Compound, Symmetry, System, lab value, Method, Remark, Result
monoclinic Si5C3, "Pm, no. 6", +1% uniaxial strain along [100], -, MEAM (force field), -, volume 13 Å³/atom
AuSbAsBr, R3m, on the lattice of AuSbAsI, -, DFT (PBEsol), -, density of states within about 0.2 eV of the Fermi level 0.682 states/eV per atom; mean Fermi velocity 4.680 10⁵ m/s
orthorhombic Mo2WTaN4, "Pmm2, no. 25", -, -, PET-OMAD-S (machine-learned potential), without LO-TO splitting, top optical phonon 556 cm-1
orthorhombic InAl3P4, "Amm2, no. 38", -, -, GW (G₀W₀@PBEsol), -, calculated band gap 2.0 eV
orthorhombic HFeSe2, "Pnnm, no. 58", +2% biaxial strain in the (001) plane, -, DFT (PBE), -, volume 15 Å³/atom
trigonal Tl2As2HfS6, "P-3, no. 147", -, -, GLLB-SC, -, calculated smallest direct gap 2.955 eV
hexagonal GaInS2, "P-6m2, no. 187", -, -, PBE+D3(BJ), -, bulk modulus 32 GPa
rhombohedral Hf2FeAgO6, "R3, no. 146", -, -, PET-OMat-S (machine-learned potential), without LO-TO splitting, top optical phonon 683 cm-1
hexagonal W4VN5, "P-6m2, no. 187", -0.75% biaxial strain in the (0001) plane, -, DFT (PBE), -, strain normal to the (0001) plane 0.510 %
rhombohedral AuPd, "R-3m, no. 166", "+2.25% biaxial strain in the (0001) plane, other dimensions held", -, DFT (PBEsol), -, "density of states within about 0.2 eV of the Fermi level 0.676 states/eV per atom; mean Fermi velocity 4.880 10⁵ m/s; energy relative to the unstrained cell 18.88 meV/atom; mean in-plane stress, positive in tension 8.040 GPa"
monoclinic PdNi2Co, "P2/m, no. 10", -, -, SevenNet-l3i5 (machine-learned potential), -, bulk modulus 213 GPa
rhombohedral Sn2ZnMgO6, "R3, no. 146", -, -, rigid-ion Morse (force field), -, bulk modulus 149 GPa
rhombohedral ZnCdSSe, "R3m, no. 160", -0.5% biaxial strain in the (0001) plane, -, PET-OMat-S (machine-learned potential), -, lowest optical phonon at the zone centre (negative if imaginary) 47.91 cm⁻¹
MgAg2, Cmcm, at 12 GPa, -, WC, doubtful: it relaxed to a cell whose proportions differ from the given one's by over 8%, density of states within about 0.2 eV of the Fermi level 0.270 states/eV per atom
tetragonal AgPtZr2, "P4/mmm, no. 123", on the lattice of Zr2PtCu, -, DFT (PBEsol), -, density of states within about 0.2 eV of the Fermi level 0.927 states/eV per atom; mean Fermi velocity 4.188 10⁵ m/s
monoclinic Pb5Se3Te2, "C2/m, no. 12", +0.5% biaxial strain in the (001) plane, -, PET-MAD-S 1.6 (machine-learned potential), -, "energy relative to the unstrained cell 0.375 meV/atom; mean in-plane stress, positive in tension 0.370 GPa"
monoclinic PbHgMo4, "C2/m, no. 12", at 6 GPa, -, vdW-DF-C09, -, density of states at the Fermi level 0.679 states/eV per atom
tetragonal Sc2LaS4I, "P4/mmm, no. 123", -, -, DFT (PBE), doubtful: it includes the strain energy of another functional's geometry, energy of formation -1.8 eV/atom
Li3VNi3O8, R-3m, -, -, PET-OMat-S (machine-learned potential), -, volume 10 Å³/atom
Sn3HfSe6S2, -, two-dimensional crystal, -, DFT (PBEsol), doubtful: the gap is so narrow that the bands may be inverted, hole mass (harmonic mean over directions) 0.435 m_e
NiHgPb4, I422, -, -, DFT (PBE), -, density of states within about 0.2 eV of the Fermi level 0.507 states/eV per atom
Ga2SeS, P3m1, -, -, MACE-MPA-0+D3(BJ) (machine-learned potential), -, bulk modulus 36 GPa
hexagonal GaLuO3, "P63/mmc, no. 194", +0.5% biaxial strain in the (0001) plane, -, DFT (PBEsol), -, strain normal to the (0001) plane -0.579 %
4H-SiC, -, -, "SiC (3C, F-43m): smallest direct gap 6.0 eV (298 K)", RPBE, -, calculated smallest direct gap 3.344 eV